Simulation summary

| formula | space group | case | theory | calculated E$_{gap}$ [eV] |
|---|---|---|---|---|
| LaGaSc$_2$O$_6$ | #146 | (10-10) in-plane biaxial strain of -2.4% | DFT-PBE | 4.2 |